First-principles data

Task: estimate the r2SCAN on r2SCAN+rVV10 geometries result for intact adsorbed PH3 on pristine RuAl (110) facet (coverage 1.00 per nm²) (remark: at best metastable, as a reacted form is lower).
Answer: post-adsorption work function φ 4.30 eV

Q: What does r2SCAN on r2SCAN+rVV10 geometries give for adsorbed atomic N on 0.25 ML O(fcc)/Ir(111)-(2×2) (coverage 0.98 per nm²)?
A: The post-adsorption work function φ is 5.88 eV.

Q: What does r2SCAN on r2SCAN+rVV10 geometries give for the adsorbed product of the step H2O → OH* + H* (H2O dissociates at a bond to H) on Ru(0001) surface with a 1/4 ML p(2×2) oxygen adlayer in hcp hollow sites (coverage 0.99 per nm²) (remark: the product may have lower forms)?
A: The post-adsorption work function φ is 5.06 eV.

Task: estimate the r2SCAN on r2SCAN+rVV10 geometries result for reacted AlCl3 (split into AlCl (on Mo) and 2 × Cl (on Mo)) on bare Mo(110) (coverage 0.89 per nm²) (remark: other products may be lower).
Answer: post-adsorption work function φ 4.99 eV

Q: What does r2SCAN on r2SCAN+rVV10 geometries give for intact adsorbed H2S on bare C54-phase TiSi2(001) (coverage 0.64 per nm²) (remark: the thin slab distorts; the surface is metastable, as it has a lower form; at best metastable, as a reacted form is lower)?
A: The post-adsorption work function φ is 3.49 eV.

Q: What does r2SCAN on r2SCAN+rVV10 geometries give for the adsorbed product of the step aniline → NHPh* + H* (aniline dissociates at a bond to H) on bare Cu(111) (coverage 1.14 per nm²) (remark: the product may have lower forms)?
A: The post-adsorption work function φ is 3.99 eV.

Q: What does r2SCAN on r2SCAN+rVV10 geometries give for reacted AlMe2(OiPr) (split into C4H10AlO (on Co and Si) and CH3 (on Si)) on Si-terminated bare CoSi2(111) surface (outermost trilayer Si-Co-Si) (coverage 0.91 per nm²) (remark: other products may be lower)?
A: The post-adsorption work function φ is 4.10 eV.

Task: estimate the r2SCAN on r2SCAN+rVV10 geometries result for adsorbed atomic Cl on bare Rh(111) (coverage 1.01 per nm²).
Answer: post-adsorption work function φ 5.13 eV